Simulation summary

compound & symmetry & functional & remark & result & measured \\
\hline
lithium manganese chloride Li6MnCl8 & Fm-3m, #225 & r2SCAN & - & shear modulus (Hill average) 20.36 GPa; Young's modulus (Hill average) 50.17 GPa; elastic constant C11 54.42 GPa; elastic constant C12 19.61 GPa; elastic constant C44 22.60 GPa; largest spin moment on one atom 4.416 μB & - \\
Al4PN3 & P-43m, #215 & r2SCAN+D3(BJ) & - & shear modulus (Hill average) 96.05 GPa; Young's modulus (Hill average) 241.8 GPa; elastic constant C11 246.8 GPa; elastic constant C12 127.0 GPa; elastic constant C44 131.9 GPa; Poisson's ratio (Hill average) 0.259 & - \\
rock-salt aluminium arsenide & - & PET-OMat-S (machine-learned potential) & - & shear modulus (Hill average) 38.80 GPa; Young's modulus (Hill average) 98.94 GPa; energy relative to the zinc blende structure 290.6 meV/atom & AlAs (F-43m): shear modulus = 42.4 GPa, Young's modulus = 116 GPa \\
Sr2Ca2Sb2O & Imm2, #44 & SevenNet-0 (machine-learned potential) & - & shear modulus (Hill average) 16.22 GPa; Young's modulus (Hill average) 42.66 GPa & - \\
intermetallic Mn2FeNi9 & P4/mmm, #123 & MEAM (force field) & - & shear modulus (Hill average) 77.84 GPa; Young's modulus (Hill average) 204.0 GPa; elastic constant C11 250.0 GPa; elastic constant C12 143.8 GPa; elastic constant C13 142.8 GPa; elastic constant C33 254.2 GPa & - \\
scandium indium nitride Sc5InN6 & P4/mmm, #123 & PBEsol & - & shear modulus (Hill average) 147.0 GPa; Young's modulus (Hill average) 356.2 GPa; elastic constant C11 418.1 GPa; elastic constant C12 91.99 GPa; elastic constant C13 115.0 GPa; elastic constant C33 374.3 GPa & - \\
intermetallic NiAgCu2 & P-3m1, #164 & PET-OMat-S (machine-learned potential) & - & shear modulus (Hill average) 46.24 GPa; Young's modulus (Hill average) 124.6 GPa; elastic constant C11 211.1 GPa; elastic constant C12 117.2 GPa; elastic constant C13 88.17 GPa; elastic constant C33 217.7 GPa & - \\
yttrium monoaluminate (YAlO3) & R32, #155 & PBEsol & - & shear modulus (Hill average) 77.88 GPa; Young's modulus (Hill average) 204.5 GPa; elastic constant C11 322.1 GPa; elastic constant C12 154.9 GPa; elastic constant C13 122.3 GPa & - \\
indium aluminum selenide InAlSe3 & R32, #155 & PBE & doubtful & shear modulus (Hill average) 23.51 GPa; Young's modulus (Hill average) 62.85 GPa; elastic constant C11 103.2 GPa; elastic constant C12 56.75 GPa; elastic constant C13 38.83 GPa; elastic constant C33 103.7 GPa & - \\
ScNbGe2Te2 & P4mm & PET-OMat-S (machine-learned potential) & - & shear modulus (Hill average) 51.31 GPa; Young's modulus (Hill average) 126.4 GPa; elastic constant C11 135.2 GPa; elastic constant C12 59.95 GPa; elastic constant C13 54.28 GPa; elastic constant C33 105.7 GPa & - \\
ordered Rb0.25Cs0.75Br0.25I0.25Cl0.5 & P4/mmm, #123 & PET-OMat-S (machine-learned potential) & - & shear modulus (Hill average) 5.27 GPa; Young's modulus (Hill average) 13.43 GPa; elastic constant C11 22.66 GPa; elastic constant C12 3.17 GPa; elastic constant C13 3.49 GPa; elastic constant C33 24.14 GPa & - \\
strontium yttrium cobalt carbide SrYCo4C4 & F222, #22 & MACE-MPA-0 (machine-learned potential) & - & shear modulus (Hill average) 60.73 GPa; Young's modulus (Hill average) 164.0 GPa & - \\
wurtzite cadmium monosulfide & - & LDA & - & shear modulus (Hill average) 17.97 GPa; Young's modulus (Hill average) 49.32 GPa; elastic constant C11 88.93 GPa; elastic constant C12 54.47 GPa; elastic constant C13 47.43 GPa & shear modulus = 15 GPa (hexagonal, polycrystal, 293 K), Young's modulus = 45 GPa, C11 = 85.6 GPa, C12 = 58.1 GPa (wurtzite, 300 K), C13 = 45.67 GPa (hexagonal, single crystal, 298 K) \\
gallium aluminum phosphide GaAl2P3 & P3m1, #156 & LDA & - & shear modulus (Hill average) 51.45 GPa; Young's modulus (Hill average) 129.5 GPa; elastic constant C11 167.4 GPa; elastic constant C12 55.22 GPa; elastic constant C13 44.93 GPa & - \\
intermetallic LiAg2Sn & P42/mmc, #131 & MACE-MPA-0 (machine-learned potential) & - & shear modulus (Hill average) 13.95 GPa; Young's modulus (Hill average) 38.47 GPa; highest zone-centre vibration of the computed cell 348.8 cm⁻¹; energy relative to the Fm-3m order 84.51 meV/atom; Poisson's ratio (Hill average) 0.379 & - \\
indium gallium aluminum antimonide In2Ga3AlSb6 & P3m1, #156 & r2SCAN & - & shear modulus (Hill average) 28.00 GPa; Young's modulus (Hill average) 70.52 GPa; elastic constant C11 88.83 GPa; elastic constant C12 32.73 GPa; elastic constant C13 22.42 GPa; elastic constant C33 106.8 GPa & - \\